At the PBE0-D3(BJ) level, the gas-phase reaction BiH2(SiH3) → BiH2 + SiH3 shows a d(Bi-Si) to the leaving ligand in the reactant of 2.657 Å, a sum of Wiberg-Mayer bond orders to the leaving ligand of 1.01, a relaxed force constant of the breaking bond of 125 N/m, a q_Bader(leaving ligand) in the reactant of 0.01 e and an electronic dissociation energy with fragments kept at their geometries in the reactant of 235 kJ mol⁻¹.